First-principles data

With DFT-PBEsol, we obtain for neutral antisite Sr on the Ra sublattice in Sr2RaS3 (P-3m1) (24-atom supercell, elemental reference states) an energy of formation of -0.4 eV. With DFT (LDA), we obtain for a neutral In vacancy (site 4 of 5) in Pd2Ni2AgIn5 (P3m1) (30-atom cell, from the pure elements) (remark: doubtful: it includes the strain energy of another functional's geometry) an energy of formation of 2.5 eV. Calculations on a neutral Bi-site vacancy in BiCaBaBr (R-3m) (32-atom supercell, elemental reference states) with DFT-HSE06 (remark: doubtful: it includes the strain energy of another functional's geometry) yield an energy of formation of 3.9 eV. With r2SCAN+D4+SOC, we obtain for a neutral In-site vacancy in GaIn6N7 (R-3) (28-atom supercell, elemental reference states) (remark: doubtful: it includes the strain energy of another functional's geometry) an energy of formation of 4.4 eV. Calculations on a neutral Cu-site vacancy (site 3 of 3) in Al6Cu3Ru (P3m1) (30-atom supercell, elemental reference states) with DFT-PBEsol yield an energy of formation of 1.4 eV. Calculations on neutral antisite As on the Au sublattice in AuCaAs (P6_3mc) (24-atom supercell, elemental reference states) with DFT (LDA) (remark: doubtful: it includes the strain energy of another functional's geometry) yield an energy of formation of 1.4 eV. With AM05, we obtain for a neutral H interstitial in NbW6Mo5 (Immm) (24-atom cell, from the pure elements) (remark: doubtful: it includes the strain energy of another functional's geometry) an energy of formation of 0.3 eV. Calculations on a neutral Ga-site vacancy (next to 2 As and 2 Sb) in Ga6PAs2Sb3 (Cm) (36-atom supercell, elemental reference states) with DFT (LDA) (remark: doubtful: it includes the strain energy of another functional's geometry) yield an energy of formation of 2.4 eV. With DFT-HSE06, we obtain for neutral antisite Al on the Co sublattice (site 3 of 3) in AlCo5MoTa (Amm2) (32-atom supercell, elemental reference states) (remark: doubtful: it includes the strain energy of another functional's geometry) an energy of formation of -0.9 eV. With PET-OMat-S (machine-learned potential), we obtain for neutral antisite Al on the Mn sublattice (next to 8 Al and 6 Mn) in Al4FeMn3 (P4/mmm) (32-atom supercell, elemental reference states) (remark: doubtful: it relaxed to a cell whose proportions differ from the given one's by over 8%) an energy of formation of 0.6 eV. With DFT-PBEsol, we obtain for a neutral Ga vacancy in NbV2Ga2 (C2/m) (30-atom cell, from the pure elements) an energy of formation of 3.1 eV. Calculations on a neutral Cu vacancy (site 1 of 2) in Cu3Sn (I4/mmm) (32-atom cell, Sn-rich) with DFT-PBEsol (remark: doubtful) yield an energy of formation of 0.2 eV.